Simulation summary

DFT-r2SCAN predicts that FeCoAs4(110) surface (P2/m) has a surface energy of 1.06 J/m2. DFT-r2SCAN predicts that CdCr2SeS3(103) surface (Imm2) (remark: may be polar) has a surface energy of 0.79 J/m2. DFT-r2SCAN gives Dy4MgCo(111) surface (F-43m) (spin-restricted) a surface energy of 1.04 J/m2. r²SCAN+rVV10 gives the (110) surface of Tl4SeI2 (Cmce) (remark: perhaps lowered by a distortion) a surface energy of 0.14 J/m2. DFT-PBEsol predicts that the (100) surface of Y3Ni3Ga8 (Cm) (no spin) has a surface energy of 1.32 J/m2. DFT-r2SCAN gives the (010) surface of Hf2Ni3Ga5 (Cmc21) (no spin) a surface energy of 1.47 J/m2. DFT-r2SCAN gives barium fluosilicate(10-10) surface (R-3m) a surface energy of 0.40 J/m2. DFT-r2SCAN gives TiTa2Fe8Al(0001) surface (P3m1) a surface energy of 2.26 J/m2. DFT-r2SCAN predicts that the (11-20) surface of SrGaAsO (P63mc) has a surface energy of 0.75 J/m2. DFT-r2SCAN gives Hf3SiC(130) surface (Cmcm) a surface energy of 1.93 J/m2. DFT-PBEsol predicts that the (010) surface of Zr2S3 (C2/m) has a surface energy of 0.78 J/m2. DFT-r2SCAN predicts that Ba4Bi2O9(01-1) surface (P-1) (remark: may be polar) has a surface energy of 0.66 J/m2.